First-principles data

Ga3AlPAs3 [R3m], +2.4% biaxial strain in the (11-20) plane, other dimensions held by HSE06 (remark: without LO-TO splitting) -> top zone-centre optical mode 366 1/cm
Mg2Zn3Al [R-3m] by r²SCAN (remark: without LO-TO splitting) -> top zone-centre optical mode 354 1/cm
Cu2AlBiO6 [R3] by PBEsol (remark: without LO-TO splitting) -> top zone-centre optical mode 560 1/cm
InGaN2 [P3m1], -1% uniaxial strain along [0001] by GFN1-xTB (tight binding) (remark: without LO-TO splitting) -> top zone-centre optical mode 472 1/cm
tetragonal Co6Ti4ZrLu [No. 139] by r²SCAN (remark: without LO-TO splitting) -> top zone-centre optical mode 315 1/cm
rhombohedral GaB3As4 [No. 160], at a pressure of 10 GPa by PBEsol (remark: without LO-TO splitting) -> top zone-centre optical mode 720 1/cm
Ta2Nb2CN3 [Amm2] by PBEsol (remark: without LO-TO splitting) -> top zone-centre optical mode 660 1/cm
tetragonal Cr2LaSi2C [No. 123], [001] axis strained uniaxially by -1% by HSE06 (remark: without LO-TO splitting) -> top zone-centre optical mode 496 1/cm
B4PAs2Sb [Pmm2] by PET-OMat-S (machine-learned potential) (remark: without LO-TO splitting) -> top zone-centre optical mode 709 1/cm
tetragonal RhTi2 [No. 139], (001)-plane biaxial strain: -3.6% by AM05 (remark: without LO-TO splitting) -> top zone-centre optical mode 352 1/cm
rhombohedral Zn3Al [No. 166], (0001)-plane biaxial strain: +3% by PBEsol (remark: without LO-TO splitting) -> top zone-centre optical mode 287 1/cm
NiPdAu2Sb8 [I4/mmm] by PBEsol (remark: without LO-TO splitting) -> top zone-centre optical mode 148 1/cm